First-principles data

Calculations on Ca₃Si₄ (space group Immm, #71) with r2SCAN yield a resistivity times mean free path along worst axis of 29.5 ×10⁻¹⁶ Ω m².